- In4Sb3Se (space group I-42m): rev-vdW-DF2 N(E) within ~0.4 eV of E$_F$ 0.293 states/eV per atom
- TiW$_2$MoSi$_8$ (space group Cmmm): HSE06 hybrid DFT N(E) within ~0.4 eV of E$_F$ 0.187 states/eV per atom
- ScZrNi$_2$ (space group Cmmm): GGA-PBEsol N(E) within ~0.4 eV of E$_F$ 0.919 states/eV per atom
- ordered Zr$_{0.5}$Ti$_{0.5}$TaSi (space group I4mm): TM N(E) within ~0.4 eV of E$_F$ 0.551 states/eV per atom
- Sc$_2$LaAl$_9$ (space group R$\bar{3}$m): OFR2 N(E) within ~0.4 eV of E$_F$ 0.518 states/eV per atom
- CaAg2Au3 (space group R3m): TPSS N(E) within ~0.4 eV of E$_F$ 0.362 states/eV per atom
- ZrTi$_5$N$_6$ (space group P4/mmm): HSE06 hybrid DFT N(E) within ~0.4 eV of E$_F$ 0.312 states/eV per atom
- MgMn$_2$O$_3$ (space group Immm), cell parameters taken from MgCu$_2$O$_3$: r2SCAN meta-GGA N(E) within ~0.4 eV of E$_F$ 0.087 states/eV per atom, spin polarization P close to the Fermi level 44.30 %, maximum zone-centre vibrational frequency of the computational cell 640.4 cm^-1, largest single-site spin moment (m$_{max}$) 4.219 Bohr magnetons
- Sr$_8$Co$_3$Ru (space group Pm$\bar{3}$m): r2SCAN meta-GGA N(E) within ~0.4 eV of E$_F$ 0.987 states/eV per atom, spin polarization P close to the Fermi level -44.40 %, largest single-site spin moment (m$_{max}$) 2.018 Bohr magnetons
- LaTi2Pd2 (space group Fmmm): DFT-LDA N(E) within ~0.4 eV of E$_F$ 1.131 states/eV per atom
- ordered LaW$_2$Si$_{0.5}$Ge$_{1.5}$C (space group I4mm), uniaxial [110] strain of +0.8%: revTPSS N(E) within ~0.4 eV of E$_F$ 0.450 states/eV per atom
- Mg$_2$NiPd$_3$Al$_2$ (space group I4mm): LAK N(E) within ~0.4 eV of E$_F$ 0.391 states/eV per atom
- SrP (space group C2/m): r2SCAN+SOC N(E) within ~0.4 eV of E$_F$ 0.587 states/eV per atom
- Ni$_3$AgAu$_2$In$_6$ (space group R$\bar{3}$): r2SCAN+SOC N(E) within ~0.4 eV of E$_F$ 0.441 states/eV per atom
- Ga$_7$P$_3$N$_2$Sb$_2$ (space group R3m): GGA-PBEsol N(E) within ~0.4 eV of E$_F$ 0.130 states/eV per atom
- inverse perovskite La$_3$SnN: r2SCAN meta-GGA N(E) within ~0.4 eV of E$_F$ 0.662 states/eV per atom, maximum zone-centre vibrational frequency of the computational cell 306.0 cm^-1
- TiTa$_2$V$_3$N$_6$ (space group P3m1), cell parameters taken from TiTa$_2$Nb$_3$N$_6$: DFT-LDA N(E) within ~0.4 eV of E$_F$ 0.426 states/eV per atom, largest single-site spin moment (m$_{max}$) 0.000 Bohr magnetons
- Ta5Nb3AlGaGe2 (space group P1): r2SCAN meta-GGA N(E) within ~0.4 eV of E$_F$ 0.594 states/eV per atom, maximum zone-centre vibrational frequency of the computational cell 413.2 cm^-1, formation energy referenced to the P422 phases of Ta$_8$AlGaGe$_2$ and Nb$_8$AlGaGe$_2$ -0.989 meV atom⁻¹
- Zr$_6$Cr$_3$Ir$_2$Au (space group Cmmm): AM05 N(E) within ~0.4 eV of E$_F$ 0.864 states/eV per atom, spin polarization P close to the Fermi level -29.57 %, largest single-site spin moment (m$_{max}$) 1.495 Bohr magnetons
- ordered Ba$_{1.5}$Sr$_{1.5}$Zn (space group Immm): r2SCAN+SOC N(E) within ~0.4 eV of E$_F$ 1.028 states/eV per atom, formation energy referenced to the P4/mmm phases of Sr$_3$Zn and Ba$_3$Zn -0.861 meV atom⁻¹
- CoSn2 (space group I4/mcm): WC N(E) within ~0.4 eV of E$_F$ 0.576 states/eV per atom
- Ir4Cu (space group I4/m): HSE06 hybrid DFT N(E) within ~0.4 eV of E$_F$ 0.635 states/eV per atom, VRH shear modulus G 186.4 GPa, isotropic Young's modulus in the Voigt–Reuss–Hill (VRH) scheme 472.6 GPa, C$_{11}$ 545.9 GPa, C$_{12}$ 231.0 GPa, C$_{13}$ 240.8 GPa
- BaAu$_2$Si$_2$ (space group Fmmm): GGA-PBEsol N(E) within ~0.4 eV of E$_F$ 0.379 states/eV per atom, maximum zone-centre vibrational frequency of the computational cell 311.6 cm^-1
- hexagonal close-packed Ag: DFT-LDA N(E) within ~0.4 eV of E$_F$ 0.271 states/eV per atom
- Ga$_6$N$_2$P$_3$As (space group P3m1), biaxial ε$_∥$ = +2%, (0001) plane: HSE06 hybrid DFT N(E) within ~0.4 eV of E$_F$ 0.033 states/eV per atom, strain-induced change in total energy 8.900 meV atom⁻¹, average of the two in-plane principal stresses (tension taken as positive) 3.936 GPa
- Fe$_2$AlSi (space group Fm$\bar{3}$m): HSE06 hybrid DFT N(E) within ~0.4 eV of E$_F$ 0.326 states/eV per atom, maximum zone-centre vibrational frequency of the computational cell 407.1 cm^-1
- Y6Co4NiPd (space group I4/mmm), -1.2% uniaxial strain along [100]: HISS N(E) within ~0.4 eV of E$_F$ 0.435 states/eV per atom, spin polarization P close to the Fermi level 17.17 %, largest single-site spin moment (m$_{max}$) 1.616 Bohr magnetons, strain-induced change in total energy 1.057 meV atom⁻¹, applied uniaxial stress (σ > 0 for tension) -1.501 GPa
- ordered Ta$_{0.25}$Nb$_{0.75}$Se$_2$ (space group R3m): r2SCAN+D3(BJ) N(E) within ~0.4 eV of E$_F$ 0.637 states/eV per atom, maximum zone-centre vibrational frequency of the computational cell 277.3 cm^-1
- Mg$_2$InBi (space group P4/mmm): GGA-PBEsol N(E) within ~0.4 eV of E$_F$ 0.373 states/eV per atom
- ScBiSe (space group P4/nmm): SCAN N(E) within ~0.4 eV of E$_F$ 0.478 states/eV per atom
- Cd$_3$PbS$_4$ (space group Pm$\bar{3}$m): r2SCAN meta-GGA N(E) within ~0.4 eV of E$_F$ 0.104 states/eV per atom, maximum zone-centre vibrational frequency of the computational cell 223.6 cm^-1
- Sn$_2$S$_3$ (space group C2/m): r2SCAN-L N(E) within ~0.4 eV of E$_F$ 0.344 states/eV per atom